We ran rev-vdW-DF2 on HCHO adsorbed on CO-precovered Ir(111) with 7.8 CO per nm² (supercell area of 1.03 nm²) (remark: this method missed its lab check on clean surfaces; the layer rearranges into a higher form than its reference, and a lower one may exist; an adsorbed state may be short-lived) and found that its change in adsorption energy from the clean surface (positive if weaker) is 0.38 eV.
We ran DD-r2SCAN on the C–Hf complex (C_O–Hf_Ga) in beta-Ga2O3 (C2/m) (lowest-energy configuration for each charge state) (remark: the pair may not be bound; not checked against measurements) and found that its relaxation volume (charge +1, Fermi level at the valence band top) is 11.9 Å³, its relaxation volume (charge +1, Fermi level at the conduction band bottom) is 19.1 Å³, its slope of the formation energy with tensile biaxial strain in the (001) plane (charge +1, Fermi level at the valence band top) is -386 meV/% and its slope of the formation energy with tensile strain under uniaxial stress along [100] (charge +1, Fermi level at the valence band top) is -148 meV/%.
We ran HSE06 on Cd on Al's site in YAG (Y3Al5O12) (Ia-3d) (on the 16a site with 6 O neighbours at a mean 1.92 Å) (remark: a lower state may be missing; not checked against measurements) and found that its zero phonon line (electron capture at charge 0) is 5.17 eV, its relaxation energy (electron capture at charge 0) is 0.83 eV, its mean phonon energy (electron capture at charge 0) is 76 meV, its lower bound on the Huang Rhys factor (electron capture at charge 0) is 10.9, its classical barrier to nonradiative capture (electron capture at charge 0) is 5.69 eV and its emission peak if radiative (electron capture at charge 0) is 4.34 eV.
We ran rev-vdW-DF2 on CH3N(CH3)CH2CHN(CH3)CH3(ads) → CH3N(CH3)CHCH2(ads) + N(CH3)2(ads) on NiAl(100) with Al termination (remark: not checked against measurements) and found that its reaction energy (each species adsorbed separately) is -1.46 eV.
When Zr-site Hg in m-ZrO2 (charge -1, spin 1/2, about C1 symmetry, nucleus: Zr with 7 O at 2.01 to 2.33 Å, 4.67 Å from the atom with the most spin) is calculated with HSE06 (remark: this charge is never the stable one; the isotropic part is numerically unsure by about 3 MHz; the isotropic part lacks core polarization), the principal ⁹¹Zr hyperfine value (smallest in size) is -13.0 MHz, the principal ⁹¹Zr hyperfine value (middle in size) is -13.6 MHz and the principal ⁹¹Zr hyperfine value (largest in size) is -21.8 MHz.
When an ordered monolayer of the carboxylic acid C7H6O2 (R-COOH → RCOO* + H*, R = phenyl, H* on a surface anion) on clean GaN(10-10) surface (surface density 2.43 molecules per nm², 2 in each cell) is calculated with optB88-vdW on rev-vdW-DF2 geometries (remark: not checked against measurements), the reaction energy per molecule (from the uncoated surface and the gas, negative if favourable) is -3.90 eV.
When zinc substituting for hafnium near the interface of amorphous HfO2 on amorphous In3GaZn2O8 (0.1 Å into the amorphous In3GaZn2O8 from interface 1, at a site bonded to 6 O, Fermi level at the VBM of amorphous In3GaZn2O8, against hcp Zn and hcp Hf) is calculated with HSE06 (remark: one site in one model; a hybrid's energy for a metal is a doubtful reference; not checked against measurements), the formation energy (charge 0) is 8.32 eV, the formation energy (charge -1) is 10.15 eV and the formation energy (charge -2) is 11.20 eV.
We ran r²SCAN on an O atom (bonded to 2 In and 1 Ga; 2.93 Å from the defect) at an O vacancy (charge +2; the missing O was bonded to 2 In and 2 Ga; nearest metals Ga at 2.0 Å, Ga at 2.1 Å, In at 2.6 Å, In at 2.7 Å and In at 3.6 Å) in amorphous In-Ga-O with In:Ga = 3:1 (remark: not checked against measurements; a learned potential made the glass; without the cell's charged background, about 0.2 eV higher per unit of positive charge; with the core hole its sign may differ) and found that its initial-state O 1s binding-energy shift (relative to its element's mean in the defect-free film) is -0.19 eV and its initial-state O 1s binding-energy shift (relative to the same atom without the defect) is 0.06 eV.
When the aqueous cleavage of the Si-O bond of Si(OSiH3)2(O⁻)-OSiH3 (a cluster model of SiO2 in an alkali) by H3PO4 (3 extra explicit H2O, [etchant] = 1 M, associative pathway) is calculated with ωB97M-V/SMD//B3LYP-D4 (remark: this method missed its lab check), the Gibbs energy barrier at 25 °C (largest rise from the reactants or any minimum reached first) is 53.5 kJ/mol and the log10 of the Eyring rate per bond in s⁻¹ (25 °C, 1 mol/L of etchant) is 3.4.
When a SnSSe (S-Sn-Se from the bottom) on SnS2 bilayer with both layers on AbC sites (stacking notation starts at the bottom, capitals mark anions, common in-plane lattice imposed on the layers) is calculated with HSE06 on r2SCAN+rVV10 geometries (remark: not checked against measurements), the valence band maximum relative to the vacuum above (at Γ) is -6.448 eV, the share of the valence band maximum on layer 1 from the bottom is 0.00 %, the share of the valence band maximum on layer 2 from the bottom is 100 %, the conduction band minimum relative to the vacuum above (at M) is -4.810 eV, the share of the conduction band minimum on layer 1 from the bottom is 18 % and the share of the conduction band minimum on layer 2 from the bottom is 82 %.
We ran PBEsol with spin-orbit coupling on a CuGaP2Se6 monolayer with the CuInP2S6 prototype structure (P↑, relaxed from a polar initial configuration) (remark: not checked against measurements; another form is lower than the polar one) and found that its valence band maximum relative to the vacuum above (at Γ) is -5.278 eV and its conduction band minimum relative to the vacuum above (at Γ) is -4.410 eV.
When a Ga atom (bonded to 4 O at 1.81 to 1.87 Å) (the 3rd highest in coupling of 3 such) in amorphous Ga-Zn-O with Ga:Zn = 2:1 (non-defective cell, melt-quench realization 5) is calculated with HSE06 on r2SCAN geometries (remark: such values missed their lab check; a learned potential made the glass), the quadrupole coupling C_Q of ⁷¹Ga is -14.2 MHz.
When the gas-phase reaction Hf(MeCp)2(CH3)2 + SiH(NH2)3 → HfH(MeCp)2(CH3) + Si(CH3)(NH2)3 (second reactant: a molecular model of a hydride on nitride; surface modeled: silicon nitride) is calculated with ωB97M-V//ωB97X-D3(BJ), the Eckart tunneling factor at the highest transition state (100 °C) is 1, the Eckart tunneling factor at the highest transition state (200 °C) is 1, the Eckart tunneling factor at the highest transition state (300 °C) is 1 and the Eckart tunneling factor at the highest transition state (400 °C) is 1.
We ran r2SCAN on r2SCAN+rVV10 geometries on a surface Cu atom (bonded to 2 H and O, and to B of the adsorbate; 0.5 Å below the adsorbate-free surface's top heavy atom) beside reacted B2H6 (rearranged) on clean Cu2O(111) (surface concentration Γ = 0.81 nm⁻²) (remark: another termination may be more stable; the surface is metastable, as it has a lower form; includes a rearrangement of the slab; other products may be lower) and found that its Bader charge of Cu (ground state) is 0.50 e and its Bader charge of Cu (with the core hole, counting its charge) is 1.08 e.
When monoclinic P21/c ZrO2 with 18.8% cation-site Pr doping and 4.69% of O sites vacant for charge compensation (fully relaxed Zr26Pr6O61 supercell, one special quasi-random structure) is calculated with r2SCAN+rVV10, the density is 5.938 g/cm³ and the effective polar phonon frequency is 310 cm-1.
When the reaction CH2CCHC* → CHCCHC* + H* on Al/Cu-terminated θ-CuAl2(101) is calculated with rev-vdW-DF2 (remark: this method missed its lab check; the surface itself rearranges), the activation barrier from the adsorbed reactant is 1.52 eV.